Simulation summary

r²SCAN+rVV10 run on clean InN(0001)-2×2 with In adatoms, reaction H2(g) → H* + H* (dissociative adsorption; H goes to the In adatom and H to the In rest atom) at an adatom and the nearest rest atom (bare In and bare In), 1.30 nm² cell (remark: this method missed its lab check on barriers; the path was followed in a higher electronic state) finished: activation barrier relative to the adsorbed state = 0.58 eV, ΔE_TS with reactants at infinite separation as reference = 0.45 eV, reverse activation energy = 1.17 eV, overall barrier height, largest energy difference between any state and a later, higher one = 0.58 eV
r²SCAN run on a-InGaZnO4 (low density, 4.75 g/cc), O atom (bonded to 1 In and 2 Ga; 2.64 Å from the defect) at an O vacancy holding one H (charge -1; as H on metal; the missing O was bonded to 2 In and 1 Ga; nearest metals Ga at 1.6 Å, In at 2.3 Å, Ga at 3.3 Å, In at 3.6 Å and In at 3.7 Å) (remark: not checked against measurements; a learned potential made the glass; metals trap two of the electrons, and in HSE06 such forms are almost never as stable as charge +1; without the cell's charged background, about 0.2 eV higher per unit of positive charge; with the core hole its sign may differ) finished: O 1s binding energy shift without final-state effects, relative to the O average in the defect-free film = -0.18 eV, change in the atom's initial-state O 1s binding energy on introducing the defect = -0.12 eV
r²SCAN+rVV10 run on free-standing (010) slab of polar orthorhombic (Pca21) HfO2 with 4 cation layers, c-axis polarization, 2 H2O added to each side of the slab, in-plane cell area 26 Å² (remark: not checked against measurements) finished: cation Bader charge averaged over cation layer 1 on both sides (layer 1 = outermost) = 2.66 e, cation Bader charge averaged over cation layer 2 on both sides (layer 1 = outermost) = 2.66 e
r²SCAN + SOC + Boltzmann transport with a constant mean free path run on Hf2Ge (space group I4/mcm, tetragonal), DFT-r2SCAN optimised crystal structure (remark: not checked against measurements) finished: orbital contribution to the transverse MR ratio (3-axis avg., B·λ = 100 T·nm) = 2.8 %, orbital contribution to the transverse MR ratio (3-axis avg., B·λ = 1000 T·nm) = 63 %, longitudinal orbital magnetoresistance Δρ/ρ at Bℓ = 100 T nm, averaged over three axes = 1.0 %, longitudinal orbital magnetoresistance Δρ/ρ at Bℓ = 1000 T nm, averaged over three axes = 15 %
RPBE//r²SCAN+rVV10 run on Co (0001), bare, reaction Ru(dmbd)(CO)3 → C9H9O3Ru* + H* (by C-H scission; Ru(dmbd)(CO)3 = tricarbonyl(2,3-dimethylbutadiene)ruthenium), 0.84 nm² periodic slab model (remark: not checked against measurements) finished: ΔE, separated reactants → adsorbed products = 0.22 eV
rev-vdW-DF2//r²SCAN+rVV10 run on α-Al2O3(0001) slab with a fluorinated surface holding 10.2 F per nm², reaction Al* + 3 F* + 2 SiCl4(g) → Al vacancy + AlFCl2(g) + 2 SiFCl3(g) at a top Al atom (originally bonded to 3 F and 3 O), after surface restructuring, in a cell of 1.37 nm² (remark: r2SCAN+rVV10 missed its lab check on which materials etch; the starting site has a lower form; the surface has many rebuilt forms, and lower ones may exist) finished: overall ΔE per removed atom = 3.54 eV
PBEsol ΔSCF on r²SCAN+rVV10 geometries run on bare AlN(10-10) surface, surface Al atom (bonded to 3 N, and to O of the adsorbate; 0.1 Å below the adsorbate-free surface's top heavy atom) beside intact adsorbed acetylacetone (enol), surface concentration Γ = 1.08 nm⁻² (remark: its lab check passed, but had no case like this; at best metastable, as a reacted form is lower) finished: binding energy offset of the aluminum 2p3/2 photoemission peak from the substrate's own peak = 0.52 eV
ωB97M-V//r²SCAN+rVV10 run on monoclinic ZrO2(-111), hydroxylated (4.5 bridging OH per nm²), HfCl4 adsorbed on a full inhibitor layer of ethanol (bound by EtOH + OH* → C2H5O* + H2O; 4.5 per nm²), less one molecule per cell,, 1.33 nm² periodic slab model (remark: not checked against measurements; includes a rearrangement of the surface) finished: molecular ΔE_ads (negative for binding) = -3.33 eV